Simulation summary

Ag₃Al (No. 12), (100) facet, slab thickness = 4.0 Å; EAM (force field); surface energy: 1.0 J/m²
NiAuTe4 (P2/m), Al substituting for Au, 1 in 4; r²SCAN; density of states within about 0.4 eV of the Fermi level: 0.492 states/eV per atom